DFT results

Compound	Space group	Theory	Heat of formation [eV/atom]
Ta₂W₃N₅	No. 38	r²SCAN	-0.64